Computed values

## SmIrIn (space group P-62m, no. 189)
r²SCAN results
shear modulus G: 37 GPa
E-modulus: 100 GPa

## Rb5Hf24Cl29 (space group C2/m, no. 12)
r2SCAN+rVV10 results
enthalpy of formation: -1.6 eV atom⁻¹

## CaNi2Si2 (space group I4/mmm, no. 139)
r²SCAN results
enthalpy of formation: -0.7 eV atom⁻¹

## Pb2HgCrO6 (space group P-1, no. 2)
r2SCAN+rVV10 results
shear modulus G: 13 GPa
E-modulus: 34 GPa